Computed values

crystal & functional & E_TS − E_IS, with the reactants adsorbed separately as the initial state [eV] \\
\hline
CH2CHCHCH2 + O → CH2CHCHCH + OH reaction with all species adsorbed on Ru(10-11) & RPBE//rev-vdW-DF2 & 1.31 \\